water-solvated [Ru(C<sub>10</sub>H<sub>13</sub>N<sub>2</sub>O<sub>8</sub>)(H<sub>2</sub>O)] complex, octahedral, doublet, ligand bound by 2 amine N and 3 carboxyl O, protonated at carboxyl O; ligand, in any protonation state: ethylenediaminetetraacetate; B3LYP-D4/C-PCM with no outer waters; shortest ruthenium–carboxyl oxygen bond length: 1.996 Å; length of the longest ruthenium–carboxyl oxygen bond: 2.046 Å; shortest Ru–N(amine) bond length: 2.059 Å; longest bond from Ru to a ligand amine N: 2.172 Å; Ru–O(water) bond distance: 2.149 Å